Computed values

(110)-oriented tetragonal NbW4Mo5 surface (P4/mmm), 8.9 Å film
functional: HSEsol
electron work function: 4.82 eV